Calculated properties

Crystal & Space group & Case & Functional & Result \\
\hline
Br2 I4 Nb1 Rb2 & I4/mmm, #139 & - & SevenNet-l3i5 (machine-learned potential) & volume 41.1 Å³/atom \\
Au1 Br6 Se2 & P1̄, #2 & external pressure of 3 GPa & LDA & density of states within about 0.2 eV of the Fermi level 0.311 states/eV per atom \\